Simulation summary

| compound | symmetry | theory | incompressibility [GPa] | experiment |
|---|---|---|---|---|
| AsCuNiS₂ | Cmc2₁ | DFT-r2SCAN | 107 | - |
| Mg₃N₆Ti₂Zr | C2/m | DFT-r2SCAN | 205 | - |
| Heusler AlNbRu₂ | - | DFT-r2SCAN | 248 | - |
| Ga₅Rh₆Y | Cmmm | DFT-r2SCAN | 184 | - |
| Rb2CO3 | P21/c | DFT-r2SCAN | 23 | - |
| Ca₂O₆SbSr | P1 | DFT-r2SCAN | 102 | - |
| Hf₆PdSn₂ | P6̄2m | DFT-r2SCAN | 130 | - |
| B₂CoW₂ | Immm | DFT-r2SCAN | 359 | - |
| Ca₅S₄Se | C2/m | DFT-r2SCAN | 59 | - |
| AlO₄P | I4̄ | DFT-r2SCAN | 21 | AlO4P (berlinite, P3121): bulk modulus 29.3 GPa (298 K, adiabatic, constant electric field) |
| Au₂PdSr₆ | Pnnm | DFT-r2SCAN | 22 | - |
| ZrTi2NiPd3As4 | Pm | DFT-r2SCAN | 138 | - |
| Ca3Al2Sn2 | Immm | DFT-r2SCAN | 44 | - |
| BiLaO₃ | Pnma | DFT-r2SCAN | 93 | - |
| Ga₂Mg₈Pd | C2/m | DFT-r2SCAN | 51 | - |
| MnNb₄Rh₅ | P4/mmm | DFT-r2SCAN | 218 | - |